2H-aluminium nitride, Hf at the Al position (Hf_{Al}), net spin 1 μB at charge 0 and 2 μB at charge -1 by DD-r²SCAN (remark: the spin is unsure; such values missed their lab check) => Franck–Condon energy EFC in final charge state 0, from the ground-state geometry of initial charge state -1 1.00 eV, Huang–Rhys factor S for relaxation in charge state 0 from the geometry of charge state -1 26, energy of the effective phonon mode at charge 0, 1D configuration coordinate for the 0/-1 transition 33 meV, Franck–Condon energy EFC in final charge state -1, from the ground-state geometry of initial charge state 0 0.86 eV, Huang–Rhys factor S for relaxation in charge state -1 from the geometry of charge state 0 22, energy of the effective phonon mode at charge -1, 1D configuration coordinate for the 0/-1 transition 33 meV
the reaction SiCH3* → CH3* + Si* on Ni/Si-terminated NiSi(010) (axes b < a < c) by r²SCAN+rVV10//rev-vdW-DF2 (remark: the same calculation in rev-vdW-DF2 missed its lab check) => forward barrier Ea,fwd, referenced to the adsorbed reactant 0.82 eV